DFT results

HSE06-D3//r²SCAN+rVV10 run on PH3 on free-standing single-layer h-BN, coverage 0.74 × 10¹⁴ cm⁻², molecular state (remark: not checked against measurements) finished: electronic adsorption energy ΔE_ads, exothermic negative = -0.22 eV
r²SCAN+rVV10 run on clean (0001) facet of Ru, reaction Hf(NMe2)4 → C8H23HfN4* + H* (by C-H scission; Hf(NMe2)4 = tetrakis(dimethylamido)hafnium) at a full inhibitor layer of aniline (bound by aniline → C6H6N* + ½ H2; 1.9 per nm²), less one molecule per cell,, surface cell area 1.57 nm² (remark: not checked against measurements) finished: E_TS − E(separated reactants) = -2.60 eV, activation barrier from the adsorbed state = 0.48 eV, shift of the transition-state energy by the inhibitor, inhibited less uninhibited surface, each at its best site = 0.98 eV, ΔE_rxn (separated reactants → adsorbed products) = -3.67 eV
RPBE ΔSCF on r²SCAN+rVV10 geometries run on gaseous 1-isopropylcyclopentadiene (iPrCpH), C atom (bonded to H and 2 C; C-C 1.35 to 1.46 Å; the lower in binding energy of 2 such), isolated-molecule calculation finished: vacuum-referenced C 1s core-level binding energy calibrated against one experimental peak = 289.71 eV, C 1s CLS relative to C coordinated to 4 H in an isolated CH4 molecule = -1.13 eV
RPBE + defect scattering theory run on cubic CoSi2 (space group Fm-3m), Cr_i defect (remark: not checked against measurements; the functionals differ widely) finished: residual resistivity per atomic percent in the dilute limit = 8.90 μΩ cm per at.%
rev-vdW-DF2//r²SCAN+rVV10 run on dried amorphous SiO2, with strained, exposed Si and 1.4 free OH per nm², reaction O-H* + AsH3 → O-AsH2* + H2, 1.45 nm² cell (remark: not checked against measurements; one patch of a glass that a learned potential made; the slab has a lower form) finished: ΔE_rxn (separated reactants → adsorbed products) = 0.14 eV, reaction energy to the fully separated products, referenced to the separated reactants = 0.18 eV, E_des of the gaseous product = 0.03 eV
r²SCAN run on amorphous InGaZnO4, O atom (bonded to 1 Ga and 3 Zn; 3.99 Å from the defect) at an O vacancy holding two H (charge 0; as two H on metals; the missing O was bonded to 3 In and 1 Zn; nearest metals In at 1.8 Å, Zn at 2.0 Å, In at 2.2 Å, In at 2.6 Å and Ga at 3.5 Å) (remark: not checked against measurements; a learned potential made the glass; includes a lasting rearrangement of the glass; with the core hole its sign may differ) finished: ΔE_B(O 1s, initial state) with respect to the pristine-film O average = 0.48 eV, O 1s BE shift (initial state only, same atom, defective minus pristine) = 0.02 eV
PBE0-D3(BJ)//ωB97X-D3(BJ) run on gas-phase dissociative electron attachment e⁻ + HfH(vinyl)3 → HfH(vinyl)2 + C2H3⁻ (remark: not checked against measurements) finished: minimum energy thermochemically required for the reaction at 0 K = 3.16 eV
LDA run on layered hexagonal (held flat) GaN with In on 25% of the cation sites, stress-free, one quasi-random Ga36In12N48 cell (remark: not checked against measurements) finished: relative energy (wurtzite phase = 0) = 440.3 meV per formula unit
r²SCAN+rVV10 run on slab model of the antipolar orthorhombic Pbca ZrO2 (211) surface (free-standing, 5 cation layers), indexing cell 10.1 Å × 5.3 Å × 5.1 Å, H2O uptake of 8 per 91 Å² per side (remark: not checked against measurements) finished: mean cation–anion bond length in cation layer 1 (numbered from the surface, average of the two faces) = 2.150 angstrom, mean cation–anion bond length in cation layer 2 (numbered from the surface, average of the two faces) = 2.151 angstrom, mean cation–anion bond length in cation layer 3 (numbered from the surface, average of the two faces) = 2.151 angstrom
r²SCAN run on hexagonal Re (space group P63/mmc), Ag replacing Re at the I_2 fault, (0001) plane, finished: Bader charge on Ag at the site closest to the fault plane = -0.28 e, shortest interatomic distance from Ag at the site adjacent to the fault plane (closest site) = 2.774 angstrom, Bader charge of Ag far from the fault = -0.33 e, distance between Ag and its closest neighboring atom, far from the fault = 2.758 angstrom, defect relaxation volume away from the fault, in the bulk-like region = 1.0 Å^3
ωB97M-V//ωB97X-D3(BJ) run on the reactant complex of the gas-phase reaction CoCp(CO) + Si(NH2)(OSiH3)3 → CoH(NHSi(OSiH3)3)Cp(CO), triplet; second reactant: a molecular model of an amino group on oxide; surface modeled: silicon oxynitride (remark: not checked against measurements) finished: ΔH_298 with respect to the isolated reactants = -57.2 kJ/mol
r²SCAN on HSE06 geometries run on rutile SnO2 (space group P42/mnm), O_i defect, charge +1, spin 1/2, about C1 symmetry, nucleus: Sn with 6 O at 1.96 to 2.10 Å, 2.09 Å from the atom with the most spin (remark: the isotropic part lacks core polarization) finished: a_iso(¹¹⁹Sn) = 52.0 MHz, A_dip(¹¹⁹Sn) (A∥ = A_iso + 2A_dip) = -2.38 MHz